DFT results

HSE predicts that a substitutional vanadium impurity at the Al site in corundum (Al2O3) (charge -1, spin 3/2, about C3 symmetry, nucleus: Al with 6 O at 1.84 to 2.01 Å, 2.78 Å from the atom with the most spin, mean of 3 alike) has a ²⁷Al CQ of 1.68 MHz, a quadrupole asymmetry parameter of 0.68, a ∫(ρ↑ − ρ↓) dV over the atom's Voronoi cell of 0.005 electrons, a l = 1 component of the spin population in the atom's PAW sphere of -0.001 electrons and a d-orbital spin population in the atom's PAW sphere of 0.002 electrons.

r2SCAN+rVV10//rev-vdW-DF2 gives the reaction Ru(Me-amd)2(CO)2* → Ru(Me-amd)2(CO)* + CO* on Ru(10-15) precovered with 10.6 B per nm² (1.69 nm² cell, Me-amd: N,N'-dimethylacetamidinate) (remark: the same calculation in rev-vdW-DF2 missed its lab check on clean surfaces' barriers; the barrier may be far too high, as the path may not begin at the reactant's lowest pose; the saddle has no imaginary mode on a rigid slab; the surface itself rearranges; the search may have missed a lower arrangement of the layer; it binds differently on the clean surface) a ΔΔE_TS (covered − clean, each vs. gas phase) of 2.49 eV.

HSE06 ΔSCF on r2SCAN+rVV10 geometries predicts that a Cl atom (bonded to Zr of the surface; one of 2 alike) of reacted PCl3 (split into ClP (on O) and 2 × Cl (on Zr)) on hydroxylated monoclinic ZrO2(-111), with 4.5 bridging OH per nm² (coverage 0.75 per nm²) (remark: its lab check passed, but had no case like this; other products may be lower) has a binding energy Eb of the chlorine 2p3/2 level with respect to the vacuum level of the surface without adsorbates (calibrated to one measured line) of 202.09 eV.

rev-vdW-DF2 predicts that the elementary step HCOOH* → CHOH* + O* on EtCp-covered Ir(111) (1.9 EtCp nm⁻²) (simulation cell of 1.61 nm² in the surface plane) has an O–C distance in the transition state, breaking bond of 2.08 angstrom, a ν‡ (magnitude of the imaginary frequency, fixed slab) of 315 cm-1, a total net Bader charge of the adsorbed species in the TS geometry of -0.70 e and a ΔZPE‡ (forward) of -0.03 eV.

r²SCAN predicts that α-Ga2O3 (R-3c) containing 2.6×10²¹ cm⁻³ substitutional F on O sites (4.17% site fraction) (periodically doped with neutral impurities, r2SCAN cell parameters from before doping, excluding SOC) (remark: the same calculation in HSE06 missed its lab check) has a computed Eg(charged) − Eg(neutral) for the undoped host with as many extra electrons in jellium of -0.038 eV, an optical effective mass of the undoped host with the same number of electrons added in a jellium background of 0.536 mₑ and a Drude plasma frequency of the pristine host with the same electron concentration and a uniform compensating background of 2.58 eV.

harmonic transition-state theory on RPBE//rev-vdW-DF2 predicts that the reaction HfH(cyclo[CCHCHCHCH])Cp(NH)* → HfH(cyclo[CCHCHCHCH])(Cp)* + NH* on Hf/N-terminated HfN(100) has a log10(k1/s⁻¹), forward step, T = 200 °C of -7.0, a log10(k1/s⁻¹), forward step, T = 300 °C of -3.6, a log10(k1/s⁻¹), forward step, T = 400 °C of -1.2 and a log10 of the site-normalized backward rate constant in s⁻¹ at unit coverages, 300 °C of 9.7.

rev-vdW-DF2 with HSE06 band edges gives B at an interstitial site in ordered Ga0.875Al0.125As (space group F-43m) (chemically ordered alloy, elemental reservoirs (Δμi = 0 for all species)) (remark: a lower state may be missing; not checked against measurements) a formation energy ΔEf with the Fermi level at the center of the bandgap of 3.86 eV and a defect charge state q (EF at midgap) of 1 e.

RPBE//rev-vdW-DF2 gives the reaction SiI2N(CH3)2* → SiIN(CH3)2* + I* on Si/Ti-terminated Ti5Si3(0001) (remark: the program warned about an electronic state) an activation energy from the adsorbed reactant of 0.68 eV.